When the B-Be pair (B_Si–Be_Si) in 4H-silicon carbide (4H polytype, charge 0, spin 1/2, on the hexagonal site of Si and the hexagonal site of Si, about C1 symmetry, nucleus: C with 1 Be at 1.82 Å and 3 Si at 1.86 to 1.87 Å, with the most spin) is calculated with HSE (remark: the cell is far too small for this state), the isotropic HFCC for ¹³C is 9.55 MHz, the dipolar ¹³C hyperfine coupling constant T (A∥ = a_iso + 2T) is 10.1 MHz, the net spin within the atom's Voronoi cell is 0.096 electrons, the s-projected spin magnetization within the atom's PAW sphere is 0.003 electrons and the p-orbital spin population in the atom's PAW sphere is 0.058 electrons.

When the N-N pair (N_C–N_C) in carbon (C) (space group Fd-3m) (charge +1, spin 1/2, about D3d symmetry, nucleus: C with 4 C at 1.53 to 1.54 Å, 2.92 Å from the atom with the most spin, mean of 6 alike) is calculated with r²SCAN on HSE06 geometries (remark: in a test radical the isotropic part was over 25% off the all-electron value), the isotropic HFCC for ¹³C is 0.36 MHz and the dipolar ¹³C hyperfine coupling constant T (A∥ = a_iso + 2T) is 0.50 MHz.